First-principles data

| Formula | Case | Method | out-of-plane strain ε⊥ for the (0001) orientation [%] |
|---|---|---|---|
| hexagonal MoP | (0001)-plane biaxial strain: +3.6% | DFT-PBE | -2.104 |